Compound, Symmetry, Theory, Result
Aurivillius-phase BaBi2Nb2O9, -, DFT-r2SCAN, Bader volume averaged over Ba sites 20.1 Å³; Bader volume averaged over Bi sites 19.0 Å³; Bader volume averaged over Nb sites 8.9 Å³; Bader volume averaged over O sites 12.9 Å³
V3OF5, C2/m, r²SCAN+U, Bader volume averaged over V sites 9.6 Å³; Bader volume averaged over O sites 14.2 Å³; Bader volume averaged over F sites 12.8 Å³